clean (0001) surface of ruthenium, H2O adsorbed on a full inhibitor layer of bis(dimethylamino)dimethylsilane (bound by SiMe2(NMe2)2 → SiC6H17N2* + ½ H2; 1.9 per nm²), supercell area of 1.57 nm² by transition-state theory on optB88-vdW//r²SCAN+rVV10 (remark: r2SCAN+rVV10 missed its lab check on layers' densities and losses; the reference surface relaxed to a lower form) => E_a(molecular desorption, 250 °C) in the Arrhenius rate law 0.29 eV, 150 °C rate constant for desorption as the intact molecule, as log10(k/s⁻¹) 11.5, 250 °C rate constant for desorption as the intact molecule, as log10(k/s⁻¹) 12.2, 350 °C rate constant for desorption as the intact molecule, as log10(k/s⁻¹) 12.6, 450 °C rate constant for desorption as the intact molecule, as log10(k/s⁻¹) 12.9
the reaction Ti(CH3)Cl2* → TiCl2* + CH3* on Si-terminated C54-TiSi2(111) by RPBE//rev-vdW-DF2 (remark: a pose that displaces a surface atom is lower; the top lies below the separated reactants or products) => barrier height from the adsorbed reactant to the transition state -0.36 eV
Au5 cluster adsorbed on the clean (-111) surface of monoclinic HfO2, best structure from the search, no reaction with the substrate by DFT (PBEsol) (remark: the same calculation in r2SCAN+rVV10 missed its lab check; rests on an intact structure that is metastable against reacting with the surface) => energy per atom to break the cluster up completely into isolated adatoms on the surface 1.28 eV, E_(N−1) + E_1 − E_N (adsorbed clusters and isolated adatom) 1.09 eV, E/atom above the bulk metal 1.21 eV, E_b = (E_slab + n E_atom − E_cluster/slab)/n 2.52 eV, E_frag (3 + 2 atoms, fragments adsorbed) 0.95 eV
otherwise clean silicon(001)-2×1, strained by +3.0% in-plane, reaction SiH2Cl* → SiHCl* + H* (decomposition of an adsorbed fragment; the group's H moves to a surface Si atom that is three or more bonds from its site, and its Si atom bonds to a surface Si atom that is two bonds from its site) at the two atoms of one dimer (Si-SiH2Cl and Si-Cl), surface supercell of 2.51 nm² by HSE06-D3(BJ)//r²SCAN+rVV10 (remark: not checked against measurements; a bare dimer is flat rather than buckled in some state; on this stretched face a flat dimer may be lower) => net energy change on reaction, ΔE -0.84 eV, reaction energy to the product at the most stable site found -0.79 eV
tetragonal palladous oxide by rev-vdW-DF2 (remark: not checked against measurements; counts from a falsely ferromagnetic state of an element) => harmonic formation enthalpy at 298 K relative to solid Pd and gaseous O2 at 1 bar -0.544 eV atom⁻¹
AlCl3 adsorbed on H-terminated diamond(111) (one H per surface C), adsorbed as the whole molecule, 1.14 per square nanometre by RPBE-D3//r²SCAN+rVV10 (remark: not checked against measurements; counts from the monomer, though the vapour can be largely dimers) => E_ad (negative values indicate attraction to the surface) -0.45 eV
amorphous In-Ga-Zn oxide (In:Ga:Zn = 10:1:1), Zn atom (bonded to 5 O at 1.99 to 2.18 Å), defect-free, quenched sample 4 by r2SCAN meta-GGA (remark: such values missed their lab check; a learned potential made the glass; the sign means little, as η is near 1) => ⁶⁷Zn NMR quadrupolar coupling parameter C_Q -19.0 MHz, η (EFG) 0.95
amorphous Si3N4 with 4.3×10¹⁴ cm⁻² NH2 and 4.3×10¹⁴ cm⁻² NH, reaction [C5H7O2]* + Hf(NEtMe)4 → NEtMe* + [C5H7O2]Hf(NEtMe)3 (Hf(NEtMe)4 = tetrakis(ethylmethylamido)hafnium) at a full inhibitor layer of acetylacetone (enol) (bound by Hacac + NH2* → C5H7O2* + NH3; 3.4 per nm²), in-plane cell area 1.16 nm², pressure of the gas 10 Pa by transition-state theory on optB88-vdW//r²SCAN+rVV10 (remark: not checked against measurements; from a constrained structure, not a true saddle; its edge-sharing tetrahedra may be unusually reactive; one patch of a glass that a learned potential made; other bonds change too; the slab has a lower form; with estimated vibrations) => activation energy for reaction out of the adsorbed state from the Arrhenius equation at 250 °C 5.84 eV, common logarithm of the forward reaction rate coefficient (per second, from the adsorbed state) at 250 °C -43.2, log10 of the reactive sticking coefficient at 250 °C -54.7
polar o-phase (Pca21) Hf0.5Zr0.5O2 (001) layer between two grounded Si-terminated MoSi2 (001) contacts, 8 cation planes thick, ordered alloy, tetragonal MoSi2 strained to fit the film, abrupt single-domain model, polarization counted from cubic fluorite by r²SCAN+rVV10 (remark: this method missed its lab check; includes any change in the interface's bonding) => change in electron barrier height on polarisation reversal (pointing away from the electrode minus towards it) -0.68 eV, n-type Schottky barrier shift for P away from the electrode relative to P toward it, rescaled to a thick ferroelectric layer -0.57 eV, effective interfacial screening length -0.046 Å
OH⁻-mediated Ge–Si bond scission in the SiGe model cluster Ge(OH)2F-SiH3 in water, 3 additional explicit water molecules, 1 M etchant, associative pathway, not the lowest path found by ωB97M-V/SMD//B3LYP-D4 (remark: this method missed its lab check; ωB97M-V's barriers for Ge and SiGe are far above those from measured etch rates) => Gibbs free energy of activation ΔG‡ at 25 °C for the greatest climb from the reactants or any previously reached minimum 118.2 kJ/mol
Σ3 (111)[1-10] symmetric tilt grain boundary of CsCl-structured RuAl with F in interstitial sites, 3.24 solute atoms/nm² by r²SCAN + Landauer transport (remark: this method missed its lab check on pure metals' clean boundaries; may not be converged) => Δγ_GB (specific resistance change from the clean GB) -0.18 fΩ m², RA product 1.33 fΩ m², mean electron reflection probability 64.8 %, Landauer conductance per unit area 0.4886 ×10¹⁵ S/m²
excess chlorine atom in a-WN, in one cell, at the highest saddle of the easiest endless path, with nearby atoms W 2.18, N 2.28, W 2.41, W 2.68 Å away by r2SCAN meta-GGA (remark: a learned potential made the glass) => Bader charge on Cl -0.61 e, approximate partial volume of Cl 21.8 Å3, greatest distance moved by a host atom (one of the nitrogen atoms) 1.60 Å
4H-SiC in P63mc, Ir on Si's site, on the hexagonal site of Si, net spin 1 μB at charge 0 and 2 μB at charge -1 by HSE06 hybrid DFT (remark: from an extrapolated curve; such barriers missed their lab check, and real ones can be far lower) => electron capture barrier E_b (classical, CCD, initial charge state q = 0) 0.25 eV
CH3CCH3 on Co/Si-terminated CoSi(100) by optB88-vdW//rev-vdW-DF2 (remark: the same calculation in rev-vdW-DF2 missed its lab check) => energy of formation from CH4(g) and H2(g) 1.86 eV
Mo(CH2CHCHCH2)2(CH2CHCCH2)* fragmentation step giving Mo(CH2CHCHCH2)2* + CH2CHCCH2* on an Mo(110) slab by harmonic transition-state theory on optB88-vdW//rev-vdW-DF2 (remark: the same calculation in rev-vdW-DF2 missed its lab check on barriers; only an estimate, as no saddle converged; further bonds break past the saddle) => log10(k_1/s⁻¹), forward step, T = 200 °C 8.2, log10(k_1/s⁻¹), forward step, T = 300 °C 8.9, log10(k_1/s⁻¹), forward step, T = 400 °C 9.4, log10 of the reverse rate coefficient in s⁻¹ per surface site at 300 °C, for unit coverages of the reacting species 1.1
HF2⁻ attack on the germanium model cluster GeH(GeH3)2-H in water with cleavage of the Ge–H bond, microsolvated by 6 additional H2O, c(etchant) = 1 mol/L, direct path without an adduct by r²SCAN-D4/SMD//B3LYP-D4 (remark: this method missed its lab check) => reactant-complex free energy at 25 °C, referenced to the free reactants 31.7 kJ/mol, ΔG‡ vs. separated reactants (Ge–F formation, Ge–H cleavage, H transfer, 25 °C) 126.4 kJ/mol, ΔG of the product complex vs. separated reactants (25 °C) 27.0 kJ/mol